Computed values

Calculations on the reaction S-H* + WF6 → S-WF5* + HF (first ligand exchange) on germanium (100)-(2×1) surface passivated with one SH and one H per dimer, SH groups in a line on one side of the dimer row (1.28 nm² cell) with transition-state theory on HSE06-D3(BJ)//r2SCAN+rVV10 with a ωB97M-V cluster correction (remark: r2SCAN+rVV10 missed its lab check on barriers) yield a log10 r (r in s⁻¹ per free site), from the gas phase at 1 Torr and 100 °C of -10.3, a log10 r (r in s⁻¹ per free site), from the gas phase at 1 Torr and 200 °C of -8.1, a log10 r (r in s⁻¹ per free site), from the gas phase at 1 Torr and 300 °C of -6.7, a log10 r (r in s⁻¹ per free site), from the gas phase at 1 Torr and 400 °C of -5.7, a lg(k/s⁻¹), adsorbed state → TS, at 100 °C of -3.7 and a lg(k/s⁻¹), adsorbed state → TS, at 200 °C of -0.7.
Calculations on the reaction O-Zr(C5H5)(NMe2)(OH)* + H2O → O-Zr(C5H5)(OH)2* + HNMe2 (co-reactant's ligand exchange; following O-H* + ZrCp(NMe2)3 → O-Zr(C5H5)(NMe2)2* + HNMe2 and then O-Zr(C5H5)(NMe2)2* + H2O → O-Zr(C5H5)(NMe2)(OH)* + HNMe2; the grafted Zr is bonded to one O of the surface) on α-cristobalite SiO2(101) with 4.9 single silanols per nm² (1.63 nm² cell) with transition-state theory on HSE06-D3(BJ)//r2SCAN+rVV10 with a ωB97M-V cluster correction (remark: r2SCAN+rVV10 missed its lab check on barriers) yield a log10 of the barrier-crossing rate in s⁻¹ per vacant site from the gas phase at 400 °C and 1 Torr of 4.8, a log10(kf/s⁻¹) at 100 °C starting from the adsorbed pre-reaction complex of 9.0, a log10(kf/s⁻¹) at 200 °C starting from the adsorbed pre-reaction complex of 10.1, a log10(kf/s⁻¹) at 300 °C starting from the adsorbed pre-reaction complex of 10.8 and a log10(kf/s⁻¹) at 400 °C starting from the adsorbed pre-reaction complex of 11.3.
With transition-state theory on RPBE//r2SCAN+rVV10, we obtain for the reaction P(SiH3)3(g) → P(SiH3)2* + SiH3* (dissociative adsorption) at the two atoms of one dimer (bare Si and bare Si) on otherwise saturated Cl/Si(001)-(2×1) surface (2.36 nm² cell) (remark: r2SCAN+rVV10 missed its lab check on barriers) a log10 of the barrier-crossing rate in s⁻¹ per vacant site from the gas phase at 600 °C and 1 Torr of -4.2, a log10 of the barrier-crossing rate in s⁻¹ per vacant site from the gas phase at 800 °C and 1 Torr of -3.6 and a log10 of the barrier-crossing rate in s⁻¹ per vacant site from the gas phase at 1000 °C and 1 Torr of -3.2.